Task: estimate the r2SCAN+rVV10 result for the reaction O-H* + MoOCl4 → O-MoOCl3* + HCl (first ligand exchange) on hydroxylated α-Al2O3 substrate, (0001) face, bridging OH site density 15.3 nm⁻² (cell cross-section 1.37 nm² parallel to the surface) (remark: this method missed its lab check on barriers; a lower path may exist).
Answer: barrier height with respect to an intermediate 0.48 eV, transition-state energy relative to the separated reactants -0.40 eV, activation energy of the reverse reaction starting from an intermediate 0.73 eV and overall energy barrier including desorption (largest rise from any state to a later one) 0.92 eV

Task: estimate the rev-vdW-DF2 result for the reaction dmap* + NH3* → Hdmap* + NH2* on Ni(111) (Hdmap: 1-dimethylamino-2-propanol, dmap: 1-dimethylamino-2-propoxide) (remark: not checked against measurements).
Answer: ΔrE for separately adsorbed species 0.86 eV

Q: What does detailed balance with unit sticking on rev-vdW-DF2 give for Cl* on Co(0001) (remark: this method missed its lab check on binding energies)?
A: The log10 of the desorption rate constant in s⁻¹ at 200 °C is -25.5, the log10 of the desorption rate constant in s⁻¹ at 300 °C is -18.5 and the log10 of the desorption rate constant in s⁻¹ at 400 °C is -13.7.

Q: What does r2SCAN+rVV10 on rev-vdW-DF2 geometries give for an ordered monolayer of the carboxylic acid C12H22O2 (R-COOH → RCOO* + H*, R = undec-10-enyl, H* on a surface anion) on bare (-111) surface of the monoclinic polymorph of HfO2 (remark: this kind of calculation missed its lab check)?
A: The optimal packing density in terms of energy per molecule, comparing 2.29 and 4.58 is 2.29 molecules/nm².

Q: What does HSE give for an As(Si)-Al(Si) pair in low quartz (SiO2) (charge -1, spin 1/2, about C1 symmetry, nucleus: Al with 4 O at 1.72 to 1.75 Å, part of the defect, 3.15 Å from the atom with the most spin) (remark: this charge is never the stable one; the isotropic part lacks core polarization)?
A: The isotropic component of the aluminum-27 hyperfine interaction is -1.73 MHz and the ²⁷Al anisotropic hyperfine constant b (A∥ = a + 2b) is -0.29 MHz.

Task: estimate the LAK on r2SCAN geometries result for an O atom (neighbours Ga at 1.86 Å (which has 4 O), Zn at 1.96 Å (3 O), In at 2.09 Å (5 O); 2.67 Å from the defect) at an O vacancy (charge +1; the missing O was bonded to 1 In and 2 Zn; nearest metals Zn at 1.6 Å, Zn at 1.7 Å, Zn at 2.7 Å, In at 3.0 Å and In at 3.1 Å) in amorphous In-Ga-Zn oxide (In:Ga:Zn = 1:1:4) (remark: a learned potential made the glass; it may ionize in a larger cell; this form is never the stable one in HSE06).
Answer: atomic s spin population ρs in the PAW sphere 0.004 electrons and p-orbital spin population in the atom's PAW sphere 0.042 electrons

Task: estimate the r2SCAN+rVV10 result for the etch step (*Si)GeF3 + F2(g) → *SiF + GeF4(g) (F2 breaking the last Ge-Si back bond; once the site has reacted with 2 F2; Ge in place of the reacting Si atom) on dimer-reconstructed Si(100)-(2×1) surface with each dimer atom capped by one F (simulation cell with a 1.18 nm² cross-section parallel to the surface).
Answer: new Si–F bond length in the product 1.61 Å

Task: estimate the rev-vdW-DF2 result for BH2OC(CH3)(CHC(CH3)(O)) adsorbed on Ir(211) (remark: this method missed its lab check on binding energies; a bond is so stretched that an adsorbate may be little more than its pieces; some starts fell apart, so it may be short-lived).
Answer: harmonic free energy of adsorption at 10 Pa and 200 °C -1.36 eV, harmonic free energy of adsorption at 10 Pa and 300 °C -1.07 eV and harmonic free energy of adsorption at 10 Pa and 400 °C -0.79 eV